Computed values

When Zn4Ti3Sc [P4/mmm, tetragonal] is calculated with r2SCAN, the energy of formation is -0.26 eV per atom.

When IrNi8S8 [Fm-3m, cubic] is calculated with r2SCAN, the plasma frequency is 2.45 eV, the rms Fermi velocity is 2.20 ×10⁵ m/s, the resistivity times mean free path is 20.2 ×10⁻¹⁶ Ω m² and the spin polarisation of current is 14 %.

When CoRb2Br2F2 [C2/m, monoclinic] is calculated with r²SCAN+U+rVV10, the mean spins with what they induce (Co) is 3 μB.

When Sc2Rh3Si [P63/mmc] is calculated with r2SCAN, the mean Bader charge (Sc) is 1.57 e, the mean Bader charge (Rh) is -1.19 e and the mean Bader charge (Si) is 0.44 e.

When Ni3Ca2Ge2 [Pmma, orthorhombic] is calculated with r2SCAN, the electrons per atom (filled shells, Ni 3d) is 9.0, the band centre from the Fermi level (filled shells, Ni 3d) is -1.89 eV, the electrons per atom (filled shells, Ge 4s) is 1.6, the band centre from the Fermi level (filled shells, Ge 4s) is -9.07 eV, the electrons per atom (filled shells, Ge 4p) is 3.6 and the band centre from the Fermi level (filled shells, Ge 4p) is -3.06 eV.

When Sn2Co4Mn2C [I4/mmm, tetragonal] is calculated with r2SCAN, the sizes of spin moments (with spin-orbit coupling, Mn) is 3.12 μB and the sizes of spin moments (with spin-orbit coupling, Co) is 1.08 μB.

We ran r2SCAN on Nb2BaXe5F22 [Fmmm, orthorhombic] and found that its electron density of states mass is 1.5 m_e, its effective density of conduction states at 300 K is 4.6e+19 per cm³, its distance to the next conduction band is 0.25 eV, its hole mass is 4.4 m_e, its hole density of states mass is 5.1 m_e and its effective density of valence states at 300 K is 2.9e+20 per cm³.

We ran r²SCAN+U+rVV10 on MnCaCsCl5 [C2/c, monoclinic] and found that its effective density of valence states at 300 K is 4.7e+19 per cm³, its distance to the next valence band of its spin is 0.06 eV and its distance to the valence top of the other spin is 0.71 eV.

We ran HSE06 on BiSrSbO6 [P-31c, trigonal] and found that its computed least direct gap is 3.42 eV, its computed band gap with spin-orbit coupling is 3.35 eV and its computed least direct gap with spin-orbit coupling is 3.44 eV.

We ran r2SCAN on PbAgSm [P63mc, hexagonal] and found that its states at Fermi level with spin-orbit coupling is 0.13 per eV per atom.

We ran r2SCAN on Y2HfZn6 [P6/mmm] and found that its interband ε2 (3 eV) is 6.9 and its interband ε2 (5 eV) is 10.

When SnLiNaBr4 [Imma, orthorhombic] is calculated with HSE06, the computed least direct gap is 3.59 eV, the computed band gap with spin-orbit coupling is 3.28 eV and the computed least direct gap with spin-orbit coupling is 3.51 eV.

When BaGe(SO4)2 [R-3m] is calculated with r²SCAN shifted to the HSE06 gap, the refractive index at 589 nm (across c) is 1.85 and the refractive index at 589 nm (along c) is 1.84.

We ran r²SCAN+U on BaIn2UBr8 [P2/m] and found that its effective density of valence states at 300 K is 6.1e+19 per cm³, its distance to the next valence band of its spin is 0.18 eV and its distance to the valence top of the other spin is 0.05 eV.

When TlGe3Br7 [C2/m] is calculated with r²SCAN+rVV10, the energy above hull is 79 meV/atom, the cohesive energy is 2.83 eV/atom, the density is 5.19 g/cm³ and the formation energy with spin-orbit coupling is -0.549 eV/atom.

When CaSi2O5 [P-1] is calculated with r2SCAN, the bulk over shear modulus is 1.63, the longitudinal sound speed is 8.34 km/s, the transverse sound speed is 4.85 km/s, the mean sound speed is 5.38 km/s, the Debye temperature is 736 K and the minimum lattice thermal conductivity is 2.1 W/(m K).